Formula; Case; Functional; Remark; Gallium-69 contact hyperfine constant [MHz]; Axial hyperfine coupling constant b of ⁶⁹Ga (with A∥ = a + 2b) [MHz]
wurtzite GaN; defect pair of a Mn-for-Ga substitution and a N self-interstitial, charge -1, spin 2, about Cs symmetry, nucleus: Ga with 4 N at 1.92 to 1.96 Å, 3.07 Å from the atom with the most spin, mean of 2 alike; hybrid DFT (HSE06); the isotropic part lacks core polarization; 8.06; 0.77
β-Ga₂O₃; defect pair of an In-for-Ga substitution and a S-for-O substitution, charge +1, spin 1/2, on the O site with 3 Ga at a mean 1.91 Å and the Ga site with 6 O at a mean 2.00 Å, about C1 symmetry, nucleus: Ga with 3 O at 1.81 to 1.83 Å and 1 S at 2.23 Å, 2.23 Å from the atom with the most spin; hybrid DFT (HSE06); "this charge is never the stable one; the isotropic part lacks core polarization"; -38.7; -1.41